Simulation summary

| Compound | Space group | Method | Average Bader charge of Sr [e] | Average Bader charge of Ni [e] | Average Bader charge of Sn [e] |
|---|---|---|---|---|---|
| Sr2Ni5Sn4 | C2/m | r2SCAN | 1.37 | -0.38 | -0.21 |